Calculated properties

Formula	System	Functional	Remark	Result
zircon-type ZrSiO₄	F_{O}-V_{Zr} pair, charge -1, atom: O with 1 O at 1.49 Å and 1 Si at 1.70 Å, 1.9 Å from the defect	PBEsol ΔSCF on r²SCAN geometries	such values missed their lab check; less sure, as charge may have moved towards the hole	ΔEB(O 1s) relative to the perfect crystal 1.53 eV
BCl3 adsorbed on bare β-Si3N4(10-10)	coverage 0.76 per nm², reacted: split into BCl2 (on N) and Cl (on Si), 1 B-Cl bond opened	ωB97M-V//r²SCAN+rVV10	not checked against measurements; other products may be lower	E_ads for reactive adsorption from the gas phase (negative if exothermic) -4.72 eV
zinc-blende GaSb	point defect V_{Sb}, charge +1, atom: Sb with 4 Ga at 2.61 to 2.69 Å, 4.4 Å from the defect	r²SCAN ΔSCF	such values missed their lab check, which had only other elements; one k-point can split like atoms by about 0.3 eV	ΔEB(Sb 3d) relative to the perfect crystal 0.27 eV; initial-state contribution to the Sb 3d core-level shift relative to the perfect crystal 0.29 eV; final-state relaxation contribution to the Sb 3d BE shift from the perfect-lattice value -0.02 eV
bare monoclinic HfO2(-111)	F atom (bonded to 2 Hf of the surface; F-surface Hf 2.04 to 2.53 Å) of the adsorbed product of the step WF5* → WF4* + F* (earlier: WF6 dissociates at its bond to F), coverage 0.76 per nm²	r²SCAN ΔSCF on r²SCAN+rVV10 geometries	its lab check passed, but had no case like this; the product may have lower forms	EB(F 1s) (adsorbate-free surface E_vac = 0, calibrated to one experimental line) 689.28 eV
reaction of adsorbed Co(tmeda)(CH₃)Cl with adsorbed H to give adsorbed Co(tmeda)Cl and adsorbed CH₄ on Co(0001)	tmeda: tetramethylethylenediamine	RPBE//rev-vdW-DF2	the barrier may be far too high, as the path may not begin at the reactant's lowest pose; only an estimate, as no saddle converged; further bonds break past the saddle	ΔE‡ from the separately adsorbed reactants 1.46 eV
bare siloxane-reconstructed α-quartz SiO₂(0001)	etch step (*O)3SiF + HF(g) + H2O(g) → (*O)2SiF2 + *OH + H2O(g) (HF breaking the Si-O back bond, with H2O as the proton's relay; once the site has reacted with 1 HF), supercell cross-section 1.44 nm²	HSE06-D3(BJ)//r²SCAN+rVV10	r2SCAN+rVV10 missed its lab check on barriers; a better way to the gas may need less	overall activation barrier including desorption (largest uphill energy difference from any state to a later one) 1.07 eV
amorphous Ga-Zn oxide (Ga:Zn = 2:1)	metal with a share of the trapped electrons at interstitial H (charge -1; with two electrons trapped on metals)	HSE06 on r²SCAN geometries	such values missed their lab check; a learned potential made the glass; some sites may ionize in a larger cell; some sites aren't minima in HSE06; most sites include a lasting rearrangement of the glass	mean absolute ⁶⁷Zn quadrupolar coupling constant C_Q over 21 sites where that atom is Zn 24.6 MHz; ⁶⁷Zn C_Q magnitude (min of 21 Zn sites) 12.0 MHz; max abs(C_Q) of ⁶⁷Zn over 21 sites where the atom is Zn 45.4 MHz; 1σ width of the distribution of zinc-67 quadrupolar coupling (C_Q) magnitudes over 21 Zn sites 10.2 MHz; magnitude of the ⁶⁷Zn quadrupole coupling constant C_Q (e²qQ/h), mean of 3 sites bonded to 2 O 38.8 MHz; magnitude of the ⁶⁷Zn quadrupole coupling constant C_Q (e²qQ/h), mean of 18 sites bonded to 3 O 22.2 MHz
cassiterite (SnO₂)	Ga_{Sn}-Sb_{Sn} pair, charge +1, spin 1/2, about Cs symmetry, nucleus: Sn with 6 O at 2.00 to 2.18 Å, 2.18 Å from the atom with the most spin	PBEsol on HSE06 geometries	-	spin-up minus spin-down electron count in the atom's Voronoi cell -0.005 electrons